{"compound": "AlHg₂CuTe₄", "space_group": "I4̄2m, no. 121", "method": "hybrid DFT (HSE06)", "magnetic moment per atom [μ_B/atom]": 0.0}
{"compound": "Zn₂Pt", "space_group": "P4/mmm, no. 123", "method": "DFT (PBEsol)", "lowest principal resistivity ρ_min at 300 K (phonon scattering only) [μΩ cm]": 4.14, "ρ_max/ρ_min over crystal directions": 2.15, "ρph(77 K) from Ziman's resistivity formula [μΩ cm]": 0.98, "temperature coefficient of resistivity (TCR) due to electron-phonon scattering at 300 K [% per K]": 0.35, "Drude scattering time τ at 300 K [fs]": 17.4, "plasma frequency (PBEsol) [eV]": 7.47}
{"compound": "NbOCl2", "space_group": "C2", "method": "an independent-particle absorption spectrum (r2SCAN, shifted to HSE06's gap)", "remark": "by direct transitions alone, 0.20 eV above the indirect gap", "absorption onset (α = 1 μm⁻¹) [eV]": 2.01}
{"compound": "HgLuSI", "space_group": "Pmmn, no. 59", "system": "start: r²SCAN", "method": "G₀W₀@r2SCAN", "minimum direct G0W0 band gap (r2SCAN starting point) [eV]": 2.97, "Eg,dir − Eg (G0W0 on r2SCAN) [eV]": 0.03}
{"compound": "BeGeN2", "space_group": "Pmc21", "method": "DFT (r2SCAN)", "average volume per atom [A^3/atom]": 9}
{"compound": "In₂Hg₃Se₅I₂", "space_group": "P1, no. 1", "method": "r2SCAN+rVV10", "CBM effective mass [mₑ]": 0.15}
{"compound": "Th₂AsS", "space_group": "P4/mmm, no. 123", "method": "DFT (r2SCAN)", "magnetic moment per atom [μ_B/atom]": 0.0}
{"compound": "ZrLiCl₄", "space_group": "P2/m, no. 10", "method": "HSE06+D3", "calculated minimum vertical gap between the valence and conduction bands [eV]": 1.50, "density [g/cc]": 3.06, "signed distance to the hull of all other phases (positive above) [meV atom⁻¹]": 24}